Calculated properties

[PBEsol on r2SCAN geometries] substitutional tin on an tantalum site in a-Ta39Al14N47, averaged over sites (remark: not checked against measurements; a learned potential made the glass; some hops don't start from their lowest state; sites were chosen for an easy hop of the host's atom): binding energy to a neighbouring Ta vacancy (positive if they attract) = 0.19 eV, barrier to hop into a neighbouring Ta vacancy = 0.53 eV, activation energy of the vacancy hop relative to Ta's own (barrier difference less binding) = -1.17 eV
[RPBE on r2SCAN geometries] V on Ta's site in amorphous Cu50Ta50, mean over sites (remark: not checked against measurements; a learned potential made the glass; only 2 sites gave a value; sites were chosen for an easy hop of the host's atom): binding energy to a neighbouring Ta vacancy (positive if they attract) = -0.25 eV, barrier to hop into a neighbouring Ta vacancy = 0.39 eV
[PBEsol on r2SCAN geometries] substitutional antimony on an tantalum site in a-Ta39Al14N47, averaged over sites (remark: not checked against measurements; a learned potential made the glass; some hops don't start from their lowest state; some hops differ from the host atom's; sites were chosen for an easy hop of the host's atom): binding energy to a neighbouring Ta vacancy (positive if they attract) = -0.21 eV, activation energy of the vacancy hop relative to Ta's own (barrier difference less binding) = -0.49 eV
[r2SCAN] Al on Ta's site in amorphous Ta50C25N25, mean over sites (remark: not checked against measurements; a learned potential made the glass; only 1 site gave a value; sites were chosen for an easy hop of the host's atom): binding energy to a neighbouring Ta vacancy (positive if they attract) = 0.26 eV